Calculated properties

compound; space group; system; functional; remark; result
SrZrO3; I4/mcm; with the lattice vectors of SrTiO3; PBE; -; "mean distance to the nearest neighbour 2.091 Å; mean distance from the Zr site to its 6 nearest neighbours 2.014 Å"
CdZn5S6; P3m1; +3% (0001) biaxial strain, out-of-plane dimension fixed; PBEsol; -; "mean distance to the nearest neighbour 2.367 Å; shortest distance from Zn to its first shell of neighbours 2.344 Å; longest distance from Zn to its first shell of neighbours 2.392 Å"
Pb2HfZrO6; Fm-3m; on the lattice of Pb2HfTiO6; PBEsol; -; "mean distance to the nearest neighbour 2.167 Å; mean distance from the Zr site to its 6 nearest neighbours 2.014 Å"
ordered CaMg1.75Zn0.25; Amm2; +2% (001) biaxial strain, out-of-plane dimension fixed; PBEsol; -; "mean distance to the nearest neighbour 3.167 Å; shortest distance from Zn to its first shell of neighbours 2.960 Å; longest distance from Zn to its first shell of neighbours 3.629 Å"
Sr2TiFeO6; Fm-3m; on the lattice of Sr2HfFeO6; r²SCAN; doubtful; "mean distance to the nearest neighbour 2.118 Å; mean distance from the Ti site to its 6 nearest neighbours 1.970 Å"
FeCoB; Ima2; +3% (001) biaxial strain, out-of-plane dimension fixed; PBEsol; -; "mean distance to the nearest neighbour 2.139 Å; shortest distance from B to its first shell of neighbours 2.130 Å; longest distance from B to its first shell of neighbours 2.185 Å"
Mn4ZnO8; C2/m; +2.4% (001) biaxial strain, out-of-plane dimension fixed; PBE; -; "mean distance to the nearest neighbour 1.963 Å; shortest distance from O to its first shell of neighbours 1.924 Å; longest distance from O to its first shell of neighbours 2.234 Å"
Sr2ZnMoO6; Fm-3m; +2.25% (110) biaxial strain, out-of-plane dimension fixed; PBEsol; -; "mean distance to the nearest neighbour 2.113 Å; shortest distance from O to its first shell of neighbours 1.919 Å; longest distance from O to its first shell of neighbours 2.118 Å"
hcp Au; -; -; PBE; doubtful; "mean distance to the nearest neighbour 2.943 Å; mean distance from the Au site to its 12 nearest neighbours 2.955 Å"
RuNi2Ge; Fm-3m; on the lattice of RuNi2Sn; PBEsol; -; "mean distance to the nearest neighbour 2.586 Å; mean distance from the Ge site to its 8 nearest neighbours 2.586 Å"
MnNiAgCd; P4mm; -; PBE; -; "mean distance to the nearest neighbour 2.723 Å; lattice constant a 3.311 Å; mean distance from the Cd site to its 12 nearest neighbours 2.894 Å"
ordered ZrSe0.5Te1.5; P3m1; [11-20], [0001] shear strain component = +4.5%; PBE+D3(BJ); -; "mean distance to the nearest neighbour 2.811 Å; shortest distance from Zr to its first shell of neighbours 2.677 Å; longest distance from Zr to its first shell of neighbours 2.914 Å"